Calculations on CHCCH/Ir(111) with rev-vdW-DF2 (remark: this method missed its lab check) yield a formation energy ΔEf with respect to gaseous CH4 and H2 of 3.01 eV. With ωB97M-V//ωB97X-D3(BJ), we obtain for gaseous HfH(iPr)3 (name: hydridotriisopropylhafnium) (remark: the ion is at best metastable) a hafnium 5d content of the orbital containing the added electron in the relaxed negative ion of 84 %, a hafnium 6s content of the orbital containing the added electron in the relaxed negative ion of 8 % and a r_rms (added-electron orbital, anion at its optimized geometry) of 1.8 Å. With ωB97M-V//ωB97X-D3(BJ), we obtain for the reaction of SiCl4 with CH3OH to form SiCl3OCH3 and HCl in the gas phase a ratio of the Eckart tunneling-corrected to the uncorrected rate constant for the highest TS at 100 °C of 1.1, a ratio of the Eckart tunneling-corrected to the uncorrected rate constant for the highest TS at 200 °C of 1, a ratio of the Eckart tunneling-corrected to the uncorrected rate constant for the highest TS at 300 °C of 1 and a ratio of the Eckart tunneling-corrected to the uncorrected rate constant for the highest TS at 400 °C of 1. Calculations on H incorporated interstitially just under the mixed Al–Ir termination of IrAl(110) (2.0 H atoms/nm², most stable site 2.15 to 4.3 Å deep) with BEEF-vdW on rescaled rev-vdW-DF2 geometries (remark: the same calculation in rev-vdW-DF2 missed its lab check on pure metals) yield an energy change per hydrogen atom absorbed from H2 gas (negative if energy is released) of 1.47 eV and a relative energy vs. surface H of 1.90 eV. With r2SCAN with semicore states, we obtain for an O atom (bonded to 3 In and 1 Zn at 2.04 to 2.20 Å) in amorphous In-Ga-Zn-O (In:Ga:Zn = 3:1:1) (defect-free, quenched sample 1) (remark: such values missed their lab check; a learned potential made the glass) a nuclear quadrupole coupling constant C_Q of ¹⁷O of 1.62 MHz. Calculations on the reaction MoO2Cl2 → MoO2Cl* + Cl* at a full inhibitor layer of 1,2,4-triazole (bound by triazole → C2H2N3* + ½ H2; 5.6 per nm²), less one molecule per cell, on clean TiN (100) facet (1.78 nm² cell) with optB88-vdW//r2SCAN+rVV10 (remark: not checked against measurements; its electronic state is in doubt) yield an apparent activation energy relative to the separated reactants of -1.15 eV, an activation energy from the adsorbed state of 0.48 eV, a shift of the transition-state energy by the inhibitor, inhibited less uninhibited surface, each at its best site of 2.33 eV and an E(adsorbed products) − E(separated reactants) of -1.77 eV. Calculations on Si-O bond breaking (Ga silicate cluster: Si(OH)3-OGa(OH)2(H2O), attacking species: H2O, solvent: water) (3 further explicit waters, in pure water, associative path) with ωB97M-V/SMD//B3LYP-D4 (remark: this method missed its lab check; the change with temperature is unreliable; the metal has fewer neighbors than in many solids, so may react far more easily than its film; the metal may hold too few waters; forms with a further bridge, which can be much lower, were left out) yield a ΔG‡ at 80 °C (maximum rise in G from the reactants or any prior minimum) of 77.9 kJ mol⁻¹, a common logarithm of the transition-state theory (TST) rate per bond per second in pure water at 80 °C of 1.3, a ΔG‡ at 160 °C (maximum rise in G from the reactants or any prior minimum) of 89.6 kJ mol⁻¹ and a common logarithm of the transition-state theory (TST) rate per bond per second in pure water at 160 °C of 2.1. With DFT (PBEsol), we obtain for MgHg2 (space group I4/mmm) (r2SCAN structure) a ρλ along the a axis at constant λ of 11.6 ×10⁻¹⁶ Ω m², a c-axis ρ₀λ figure of merit in the constant-mean-free-path approximation of 16.9 ×10⁻¹⁶ Ω m² and a ρλ product (constant mean free path, from the direction-averaged conductivity) of 13.0 ×10⁻¹⁶ Ω m². With PBE0-D3(BJ)//ωB97X-D3(BJ), we obtain for the SiH3 + F⁺ + 2e⁻ channel in the electron ionization of gas-phase SiH3F (remark: not checked against measurements) a 0 K thermochemical threshold energy of 23.60 eV. With ωB97M-V/SMD//B3LYP-D4 with no outer waters, we obtain for the uncharged aqueous species [Sn(NH3)(OH)4(H2O)] (distorted octahedral, singlet) a Wiberg index of the tin–ammine bond of 0.39, a minimum tin–hydroxide Wiberg bond index of 0.57, a maximum Sn–OH Wiberg bond index of 0.58 and a Sn–O(H2O) WBI of 0.24. Calculations on an In atom (neighbours O at 2.10, 2.12, 2.18, 2.24, 2.26 and 2.44 Å; nearest metal Ga at 3.06 Å; 4.8 Å from the defect) at an O vacancy holding one H (charge 0; as H on metal; the missing O was bonded to 1 In and 2 Ga; nearest metals In at 1.6 Å, Ga at 2.0 Å, Ga at 2.7 Å, Ga at 3.5 Å and In at 3.7 Å) in amorphous In-Ga oxide (In:Ga = 1:1) with LAK on r2SCAN geometries (remark: a learned potential made the glass; this form is never the stable one in HSE06) yield a s-like net spin within the atom's PAW radius of 0.002 electrons, a p contribution to the atom's net spin in its projector augmented-wave (PAW) sphere of 0.001 electrons and a nd↑ − nd↓ in the atom's PAW sphere of 0.001 electrons. With RPBE//rev-vdW-DF2, we obtain for CHCC/Al3Ti(110) (Al-terminated) (remark: the same calculation in rev-vdW-DF2 missed its lab check) a formation energy ΔEf with respect to gaseous CH4 and H2 of 4.94 eV. With DFT (r2SCAN), we obtain for an O atom (neighbours Ga at 1.80 Å (which has 3 O), Zn at 2.08 Å (5 O), Zn at 2.13 Å (4 O); 2.07 Å from the defect) at an O vacancy (charge +1; the missing O was bonded to 1 In, 1 Ga and 2 Zn; nearest metals Ga at 1.6 Å, In at 2.1 Å, Zn at 2.2 Å, Zn at 2.9 Å and Zn at 2.9 Å) in amorphous In-Ga-Zn-O (In:Ga:Zn = 5:1:6) (remark: not checked against measurements; a learned potential made the glass; it may ionize in a larger cell; this form is never the stable one in HSE06) an isotropic hyperfine interaction constant of the ¹⁷O nucleus of -44.3 MHz, a principal ¹⁷O hyperfine coupling constant of smallest magnitude of -28.3 MHz, an intermediate-magnitude principal value of the ¹⁷O hyperfine tensor of -28.5 MHz and a ¹⁷O HFC tensor principal value of greatest magnitude of -76.0 MHz. Calculations on the etch step (*Si)(*SiF)2SiF + H2O(g) + H2O(g) → (*Si)(*SiF)2Si(OH) + HF(g) + H2O(g) (H2O replacing F, with a second H2O as the proton's relay) on Si(110), with one F on each top Si atom (1.25 nm² cell) with r2SCAN+rVV10 yield a ΔE_ZPE, adsorbed reactant to TS of -0.06 eV, a zero-point energy correction to the TS energy with respect to the isolated reactants of 0.15 eV, a ZPE contribution to E_coads of both molecules before reaction of 0.21 eV and a ZPVE term in ΔEr (sep. reactants → sep. products) of -0.01 eV. Calculations on the gas-phase reaction BMe2(nBu) → BMe2 + nBu with a collision-limit estimate on CCSD(T)//PBE0-D3(BJ) (remark: not checked against measurements) yield an upper-bound log10 k(p→∞) at 200 °C, with k in s⁻¹ of -26.2, an upper-bound log10 k(p→∞) at 300 °C, with k in s⁻¹ of -18.1 and an upper-bound log10 k(p→∞) at 400 °C, with k in s⁻¹ of -12.4. Calculations on substitutional vanadium on the Ga site in ZnInGaO4 (space group R3m) (ordered model, charge +2, no free-carrier scattering, averaged over directions) with r2SCAN + T-matrix and Boltzmann transport (remark: this method missed its lab check on dopants that give free carriers; the defect's scattering is probably a little low; the real, disordered material conducts heat much less well) yield a defect concentration giving ΔκL/κL,0 = −10% at 300 K of 1.2e+20 cm^-3.